## amorphous InGaZnO4, O atom (of a hydroxyl; neighbours Ga at 1.86 Å (which has 4 O), Ga at 1.91 Å (4 O); H at 1.046 Å; 1.05 Å from the defect) at an O vacancy holding two H (charge +2; as one H on metal and a hydroxyl; the missing O was bonded to 1 In, 1 Ga and 1 Zn; nearest metals Zn at 1.9 Å, Ga at 2.0 Å, In at 2.5 Å, Ga at 2.7 Å and Ga at 3.1 Å)
DFT (r2SCAN) results
remark: such values missed their lab check; a learned potential made the glass
quadrupole coupling C_Q of ¹⁷O: 5.54 MHz
field-gradient asymmetry η: 0.49